DFT results

Q: What does LDA give for Mn2P (P6_3/mmc)?
A: The average DOS within approximately ±0.2 eV of the Fermi level is 0.752 states/eV per atom.

Q: What does BEEF-vdW give for SnZnV4C2 (P-6m2)?
A: The average DOS within approximately ±0.2 eV of the Fermi level is 0.699 states/eV per atom.

Task: estimate the mBEEF result for Ru2LaScO6 (C2/m).
Answer: average DOS within approximately ±0.2 eV of the Fermi level 0.502 states/eV per atom

Task: estimate the v2-sregTM result for Zn2N (P42/mnm).
Answer: average DOS within approximately ±0.2 eV of the Fermi level 0.432 states/eV per atom

Task: estimate the optB86b-vdW result for GaPd2 (C2/m).
Answer: average DOS within approximately ±0.2 eV of the Fermi level 0.293 states/eV per atom

Q: What does PBEsol+SOC give for Pt3Mo (Pm-3m)?
A: The average DOS within approximately ±0.2 eV of the Fermi level is 1.187 states/eV per atom, the highest spin magnetic moment among all atomic sites is 1.107 Bohr magnetons and the maximum absolute local orbital moment is 0.031 Bohr magnetons.

Task: estimate the BEEF-vdW result for MnLiCs2I6 (P-3m1).
Answer: average DOS within approximately ±0.2 eV of the Fermi level 0.345 states/eV per atom, spin polarization ratio near the Fermi energy 99.56 % and highest spin magnetic moment among all atomic sites 3.989 Bohr magnetons

Task: estimate the HSE result for Nb3Ta4 (P6/mmm) (using the Ta4V3 cell parameters).
Answer: average DOS within approximately ±0.2 eV of the Fermi level 0.573 states/eV per atom, G_Hill 88.55 GPa, VRH-averaged elastic modulus E 242.5 GPa, single-crystal elastic constant C11 440.2 GPa, single-crystal elastic constant C12 242.8 GPa and single-crystal elastic constant C13 225.1 GPa

Task: estimate the GFN1-xTB (tight binding) result for Zr3S3Se2Te (P3m1) ((0001) in-plane biaxial strain of +1.6%, no out-of-plane cell relaxation).
Answer: average DOS within approximately ±0.2 eV of the Fermi level 0.547 states/eV per atom

Task: estimate the BLYP result for Ti4NiGaN2 (P-6m2) (-1% uniaxial strain along [1-100]).
Answer: average DOS within approximately ±0.2 eV of the Fermi level 0.743 states/eV per atom

Q: What does HSE give for TaPt2S3Se3 (Cm)?
A: The average DOS within approximately ±0.2 eV of the Fermi level is 0.306 states/eV per atom.

Q: What does optPBE-vdW give for UFe2Ge2 (I4/mmm) (+2% uniaxial strain along [001])?
A: The average DOS within approximately ±0.2 eV of the Fermi level is 1.143 states/eV per atom, the spin polarization ratio near the Fermi energy is 43.29 % and the highest spin magnetic moment among all atomic sites is 1.639 Bohr magnetons.

Task: estimate the LDA+SOC result for In2Au4Ca (I4/mmm).
Answer: average DOS within approximately ±0.2 eV of the Fermi level 0.298 states/eV per atom

Task: estimate the HISS+SOC result for Sr4Ni3As (Pmm2) (on the lattice of Sr4Ni3P).
Answer: average DOS within approximately ±0.2 eV of the Fermi level 0.374 states/eV per atom

Task: estimate the r²SCAN result for Sn5MnV2Si (C2) ((001) in-plane biaxial strain of +3.6%, no out-of-plane cell relaxation).
Answer: average DOS within approximately ±0.2 eV of the Fermi level 0.662 states/eV per atom, spin polarization ratio near the Fermi energy 2.91 %, highest spin magnetic moment among all atomic sites 3.748 Bohr magnetons, E_strained − E_unstrained 10.40 meV per atom and average in-plane normal stress (+ tensile, − compressive) 2.257 GPa

Task: estimate the MGGAC result for Y3PSb2 (P-3m1) (+1.5% biaxial strain in the (0001) plane).
Answer: average DOS within approximately ±0.2 eV of the Fermi level 0.091 states/eV per atom

Q: What does r²SCAN give for InPt2La2 (P4/mbm) (remark: doubtful)?
A: The average DOS within approximately ±0.2 eV of the Fermi level is 0.527 states/eV per atom.

Task: estimate the r²SCAN result for PtTi2Se6 (C2/m) (under an applied pressure of 4.5 GPa).
Answer: average DOS within approximately ±0.2 eV of the Fermi level 0.125 states/eV per atom

Q: What does AM05 give for Nb2V3Fe (R-3m)?
A: The average DOS within approximately ±0.2 eV of the Fermi level is 0.969 states/eV per atom.

Q: What does r²SCAN give for CrMo2NbN4 (P3m1) (using the HfMo2CrN4 cell parameters)?
A: The average DOS within approximately ±0.2 eV of the Fermi level is 0.578 states/eV per atom.

Q: What does GGA-PBEsol give for AlCuAgNi (Pmmm) (ε_biax = +1% in the (001) plane)?
A: The average DOS within approximately ±0.2 eV of the Fermi level is 0.429 states/eV per atom, the average Fermi velocity is 5.841 10⁵ m/s, the E_strained − E_unstrained is 1.597 meV per atom and the average in-plane normal stress (+ tensile, − compressive) is 1.996 GPa.

Task: estimate the rev-vdW-DF2 result for CuClI (P-1) (+1.5% strain along [100], no Poisson relaxation).
Answer: average DOS within approximately ±0.2 eV of the Fermi level 0.576 states/eV per atom

Task: estimate the AM05 result for ordered NbGa0.5Al1.5 (R-3m) (remark: doubtful).
Answer: average DOS within approximately ±0.2 eV of the Fermi level 0.600 states/eV per atom

Q: What does LDA give for ZnLa2Si (P4/mmm) (remark: doubtful)?
A: The average DOS within approximately ±0.2 eV of the Fermi level is 0.580 states/eV per atom.

Task: estimate the r²SCAN result for TiNb3P4 (Pmm2).
Answer: average DOS within approximately ±0.2 eV of the Fermi level 0.477 states/eV per atom, G_Hill 91.70 GPa, VRH-averaged elastic modulus E 226.8 GPa, Poisson's ratio ν_H in the Hill approximation 0.237, aggregate compressional wave velocity V_P 6.593 km s⁻¹ and speed of sound (shear waves, polycrystal) 3.872 km s⁻¹

Q: What does LAK give for Al8Ir (I4/mmm) (under an applied pressure of 5 GPa)?
A: The average DOS within approximately ±0.2 eV of the Fermi level is 0.394 states/eV per atom.

Task: estimate the HSE result for AuRuBa4 (C2/m).
Answer: average DOS within approximately ±0.2 eV of the Fermi level 0.611 states/eV per atom

Task: estimate the r2SCAN+rVV10 result for Ga3CoSc3Ge2 (P-62m) (-1.5% [1-100] uniaxial strain).
Answer: average DOS within approximately ±0.2 eV of the Fermi level 0.276 states/eV per atom, E_strained − E_unstrained 1.995 meV per atom and σ (uniaxial, tension positive) -2.632 GPa

Q: What does GGA-PBEsol give for ZnMgSc6O2 (Fm-3m) (ε_biax = -0.8% in the (110) plane)?
A: The average DOS within approximately ±0.2 eV of the Fermi level is 0.469 states/eV per atom, the E_strained − E_unstrained is 1.521 meV per atom and the average in-plane normal stress (+ tensile, − compressive) is -1.855 GPa.

Task: estimate the vdW-DF-cx result for AgCrZr2 (P4/mmm) (ε_biax = +2% in the (001) plane).
Answer: average DOS within approximately ±0.2 eV of the Fermi level 1.068 states/eV per atom and average Fermi velocity 2.923 10⁵ m/s

Q: What does GGA-PBEsol give for SnSi4CGe4 (I-4m2) (+2.25% shear strain between [110] and [001])?
A: The average DOS within approximately ±0.2 eV of the Fermi level is 0.199 states/eV per atom, the E_strained − E_unstrained is 1.829 meV per atom and the shear stress component is 1.317 GPa.

Task: estimate the HSE result for Cu8Mg (I4/mmm).
Answer: average DOS within approximately ±0.2 eV of the Fermi level 0.241 states/eV per atom